Computed values

transition-state theory on HSE06-D3(BJ)//r2SCAN+rVV10 run on a-SiO2 slab with 4.1 surface OH per nm², reaction Ru(PhEt)(Et-chd) → Ru(PhEt)* + Et-chd (Ru(PhEt)(Et-chd) = (1-ethyl-1,4-cyclohexadiene)(ethylbenzene)ruthenium) at a full inhibitor layer of butylphosphonic acid (bound by BuPO3H2 + OH* → PC4H10O3* + H2O; 3.4 per nm²), A = 1.45 nm², P = 10 Pa (remark: not checked against measurements; from a constrained structure, not a true saddle; one patch of a glass that a learned potential made; the constraint may raise the top; the slab has a lower form; the true top may be higher; with estimated vibrations) finished: base-10 logarithm of the unimolecular rate constant from the adsorbed state in s⁻¹ at 250 °C = -28.4